Computed values

At the SCAN+rVV10 level, SrPd2Si2 [P4/nmm] shows a N(E) within ~0.2 eV of EF of 0.441 states/eV per atom.
According to WC, AuCu8 [I4/mmm] has a N(E) within ~0.2 eV of EF of 0.271 states/eV per atom.
According to HISS, ScNi4Zn [F-43m] (+0.75% biaxial strain in the (001) plane) has a N(E) within ~0.2 eV of EF of 0.370 states/eV per atom, an E(ε) − E(0) of 0.984 meV per atom and an avg. in-plane stress (+ = tension) of 1.660 GPa.
According to optB86b-vdW, Nb5WCo4 [P4/mmm] has a N(E) within ~0.2 eV of EF of 1.128 states/eV per atom.
At the DFT-r2SCAN level, Sn2Zn3Se3Te2 [R-3m] shows a N(E) within ~0.2 eV of EF of 0.133 states/eV per atom.
At the PBEsol+SOC level, Co3Ga [Pm-3m] (+1% biaxial strain in the (001) plane) shows a N(E) within ~0.2 eV of EF of 1.601 states/eV per atom, a highest spin moment of any atom of 1.400 μB and a maximum on-site orbital magnetic moment (absolute value) of 0.106 μB.
According to r2SCAN-L, NpPd2Si2 [I4/mmm] (remark: not the ground state) has a N(E) within ~0.2 eV of EF of 0.889 states/eV per atom, a spin polarization ratio near the Fermi energy of 21.85 % and a highest spin moment of any atom of 3.631 μB.
At the HSE06+D3(BJ) level, ZrSnSe2Te2 [P2/m] (on the lattice of TiSnSe2Te2) shows a N(E) within ~0.2 eV of EF of 0.236 states/eV per atom.
According to optB88-vdW+U, BaCu2Al [R-3m] has a N(E) within ~0.2 eV of EF of 0.564 states/eV per atom and an average Fermi velocity of 5.414 10⁵ m/s.
At the DFT-r2SCAN level, Hf2S [P63/mmc] (+1.5% shear strain between [0001] and [11-20]) shows a N(E) within ~0.2 eV of EF of 0.424 states/eV per atom, an E(ε) − E(0) of 1.446 meV per atom and a tangential stress of 1.586 GPa.
According to DFT (LDA), AuAg4CuSn4 [Pm] has a N(E) within ~0.2 eV of EF of 0.323 states/eV per atom.
At the vdW-DF3-opt2 level, ordered AlP0.5As0.5 [P4/mmm] shows a N(E) within ~0.2 eV of EF of 0.370 states/eV per atom and an average Fermi velocity of 5.437 10⁵ m/s.
According to DFT-PBEsol, Hf2ZrTiSi4 [Pm] (-1.5% uniaxial strain along [100]) has a N(E) within ~0.2 eV of EF of 0.252 states/eV per atom, an E(ε) − E(0) of 3.372 meV per atom and an applied uniaxial stress (σ > 0 for tension) of -4.391 GPa.
According to DFT-HSE06, NiAs-type molybdenum mononitride (+5.4% shear strain between [11-20] and [1-100]) has a N(E) within ~0.2 eV of EF of 0.372 states/eV per atom and an average Fermi velocity of 8.753 10⁵ m/s.
At the DFT-r2SCAN level, CoPt7 [Fm-3m] (+1% biaxial strain in the (001) plane) (remark: doubtful) shows a N(E) within ~0.2 eV of EF of 0.974 states/eV per atom.
At the DFT (LDA) level, Cs2NaTiCl6 [Fm-3m] (remark: doubtful: the average over energy may be far from the value at the Fermi level itself, and can even change the other way) shows a N(E) within ~0.2 eV of EF of 0.759 states/eV per atom.